Computed values

Calculations on a NiAgF₂(112̄0) slab (R3̄m, No. 166) (t_film = 5.8 Å) with PBEsol yield a γ_surf of 0.72 J/m^2.
With HSE06, we obtain for a neutral Mo antisite on the Al site in MoNi₆Al (P4/mmm, No. 123) (calculated in a cell of 32 atoms) an electronic DOS in a window of about ±0.4 eV centered on the Fermi energy of 0.732 states/eV per atom.